DFT results

Within HSE06 on a learned potential's paths, migration of the O vacancy in hexagonal CaTa4O11 (P6322) (ion charge: -2, path: the easiest) is found to have a migration barrier of 0.08 eV. F migration by the interstitial mechanism in Y2O3 (Ia-3) (bixbyite, charge -1) was studied in r2SCAN meta-GGA, where its migration barrier (in all three dimensions) equals 1.90 eV. Ni_i migration in bixbyite Sc2O3 (q = 0) was studied in RPA+ on r2SCAN's orbitals (remark: this method missed its lab check), where its migration barrier (in all three dimensions) equals 0.76 eV. Within HSE06 hybrid DFT, O_i migration in zinc-blende ZnS (F-43m) (q = 0) is found to have a migration barrier (in all three dimensions) of 1.69 eV. S_i migration in zinc-blende BN (F-43m) (q = +2, unpaired electrons: 2) was studied in HSE06 hybrid DFT (remark: If the spin changes on the way, to 0 unpaired electrons, the barrier in r2SCAN could be as low as 4.10 eV; If the spin changes on the way, to 0 unpaired electrons, the barrier in HSE06 could be as low as 4.08 eV), where its migration barrier (in all three dimensions) equals 4.94 eV. Within CCSD(T) embedded in RPA+, Li_i migration in θ-Al2O3 (q = +1) (remark: this method missed its lab check) is found to have a migration barrier (along [0 1 0]) of 0.39 eV. Within HSE06 hybrid DFT, In_i migration in ZnSe (q = +3) (remark: this method missed its lab check) is found to have a migration barrier (in all three dimensions) of 1.76 eV. F migration by the vacancy mechanism in YOF (rhombohedral, charge +1) was studied in r2SCAN meta-GGA (remark: not checked against measurements), where its migration barrier (one hop, over the shortest distance, 2.58 Å) equals 0.13 eV. Ca_i migration in anatase TiO2 (I41/amd) (q = +2) was studied in r2SCAN meta-GGA, where its migration barrier (in all three dimensions) equals 0.75 eV. Within HSE06 on a learned potential's paths, O migration by the vacancy mechanism in YScO3 (Pnma) (charge: -2, path: the easiest) is found to have a migration barrier of 0.53 eV. Within r2SCAN meta-GGA, the Al–vacancy pair moving on the Zn sublattice in ZnO (q = -1) (remark: this method missed its lab check) is found to have a migration barrier (within the (0 0 1) plane) of 1.81 eV. Within r2SCAN meta-GGA, C migration by the interstitial mechanism in BeO (P63mc) (wurtzite, charge -2) is found to have a migration barrier (in all three dimensions) of 1.59 eV.